At the LDA level, NaBiTi2O6 in P4mm (+1.5% biaxial strain in the (001) plane, other dimensions held) (remark: doubtful) shows an orientationally averaged effective hole mass (harmonic average) of 1.586 mₑ.

At the PBEsol+U level, a sheet of PbTiO3 (remark: doubtful) shows an orientationally averaged effective hole mass (harmonic average) of 1.679 mₑ.

According to GGA-PBE, HfO4Zr in P21/m (on the lattice of ZrTiO4) (remark: doubtful) has an orientationally averaged effective hole mass (harmonic average) of 1.622 mₑ.

At the GGA-PBEsol level, Li2O6SeZr in R3 (remark: doubtful) shows an orientationally averaged effective hole mass (harmonic average) of 2.633 mₑ.

According to GGA-PBEsol, monoclinic O2Zr in P21/c (-1% uniaxial strain along [001]) (remark: doubtful) has an orientationally averaged effective hole mass (harmonic average) of 2.946 mₑ.

According to rev-vdW-DF2, S8Se2Sn4Zr in P3m1 has an orientationally averaged effective hole mass (harmonic average) of 0.563 mₑ.

At the TPSS level, GeO6SiZr in P2 (remark: doubtful) shows an orientationally averaged effective hole mass (harmonic average) of 2.649 mₑ.

At the revTPSS level, In2O3 in Pbcn (remark: doubtful) shows an orientationally averaged effective hole mass (harmonic average) of 2.079 mₑ.

According to r²SCAN, Br7Ga4 in R-3m has an orientationally averaged effective hole mass (harmonic average) of 2.473 mₑ.

At the AM05 level, AlGaN2 in P3m1 shows an orientationally averaged effective hole mass (harmonic average) of 0.597 mₑ.

According to vdW-DF-C09, PbCdSSe in R3m has an orientationally averaged effective hole mass (harmonic average) of 0.519 mₑ, a GH of 24.44 GPa, an E_VRH of 65.10 GPa, an elastic tensor component C11 of 86.87 GPa and an elastic tensor component C12 of 51.59 GPa.

At the rev-vdW-DF2 level, BN in Fmm2 (-2.4% uniaxial strain along [100]) shows an orientationally averaged effective hole mass (harmonic average) of 0.911 mₑ, a strain energy of 14.10 meV/atom and a uniaxial stress (tension positive) of -21.08 GPa.

At the rev-vdW-DF2 level, Ge3O8Si in C2/m (-1.6% uniaxial strain along [001]) shows an orientationally averaged effective hole mass (harmonic average) of 1.353 mₑ.

According to LDA, BaCd2P2 in P-3m1 (+1.6% biaxial strain in the (0001) plane) has an orientationally averaged effective hole mass (harmonic average) of 0.166 mₑ, a strain energy of 4.734 meV/atom and an average in-plane normal stress (+ tensile, − compressive) of 2.003 GPa.

According to GGA-PBEsol, BiLiO3 in R-3c (on the lattice of LiNbO3) has an orientationally averaged effective hole mass (harmonic average) of 2.215 mₑ.

At the GGA-PBEsol level, AgAlO8Pt3 in R3m (remark: doubtful) shows an orientationally averaged effective hole mass (harmonic average) of 7.418 mₑ.

According to PBE+D3, orthorhombic tridymite (O2Si) in C2221 (+1% uniaxial strain along [010]) (remark: doubtful) has an orientationally averaged effective hole mass (harmonic average) of 2.668 mₑ.

At the GGA-PBEsol level, InGaO3 in Cm shows an orientationally averaged effective hole mass (harmonic average) of 1.737 mₑ.

At the PW91 level, CdMg3O8Zn4 in Pm shows an orientationally averaged effective hole mass (harmonic average) of 0.773 mₑ.

According to GGA-PBE, 14H-CSi (+3% biaxial strain in the (0001) plane, other dimensions held) has an orientationally averaged effective hole mass (harmonic average) of 0.501 mₑ and an average in-plane normal stress (+ tensile, − compressive) of 15.37 GPa. Experiment gives unstrained CSi (4H, P63mc) a hole mass of 1 m_e (density-of-states).

At the LDA level, SiSn in P3m1 (-0.5% biaxial strain in the (0001) plane) shows an orientationally averaged effective hole mass (harmonic average) of 0.146 mₑ, a strain energy of 0.648 meV/atom and an average in-plane normal stress (+ tensile, − compressive) of -0.812 GPa.

According to rev-vdW-DF2, Ge2S5Sc2 in P-3m1 has an orientationally averaged effective hole mass (harmonic average) of 0.543 mₑ.

According to r²SCAN, HfO6Sr2Ti in P4/mmm (at 3 GPa) (remark: doubtful) has an orientationally averaged effective hole mass (harmonic average) of 1.239 mₑ.

According to GFN1-xTB (tight binding), GeSi3 in Cm (-2% uniaxial strain along [001]) (remark: doubtful: the gap is so narrow that the bands may be inverted) has an orientationally averaged effective hole mass (harmonic average) of 0.413 mₑ.